DFT results

According to DFT (PBEsol), Ni2Cu3Ag3 [P-6m2] (remark: doubtful: it includes the strain energy of another functional's geometry) has a formation energy of 0.33 eV per atom. According to vdW-DF-cx, Ca₂SbNbTe₆ [P3̄m1] (remark: doubtful: it includes the strain energy of another functional's geometry) has a formation energy of -0.42 eV per atom. At the DFT-LDA level, GaIn₃Te₄ [I4̄2m] shows a formation energy of -0.27 eV per atom. At the DFT-LDA level, Al₂PAs [Pmm2] (remark: doubtful: it includes the strain energy of another functional's geometry) shows a formation energy of -0.55 eV per atom. At the PBE+D3 level, In₅P₄As [I4̄] shows a formation energy of -0.24 eV per atom. According to DFT (r2SCAN), a 2D slab of MoWSe₂Te₂ (remark: doubtful: it includes the strain energy of another functional's geometry) has a formation energy of -0.40 eV per atom. At the DFT (PBEsol) level, LuPd4P2 [P42/mnm] shows a formation energy of -0.84 eV per atom. At the SCAN level, BiPt [Pm3̄m] shows a formation energy of 0.08 eV per atom. According to MACE-MPA-0+D3(BJ) (machine-learned potential), InSc₄LaN₆ [C2/m] has a formation energy of -1.55 eV per atom. According to DFT (r2SCAN), Ni₂Si [Fm3̄m] has a formation energy of -0.38 eV per atom. In experiments on Ni2Si (anti-PbCl2 type, low-temperature form, Pnma), the formation enthalpy is -132 kJ/mol (298 K). According to PET-OMat-S (machine-learned potential), NbTaSb₂ [Cm] has a formation energy of -0.03 eV per atom. At the DFT (PBE) level, NbCsO₃ [R3m] shows a formation energy of -2.35 eV per atom.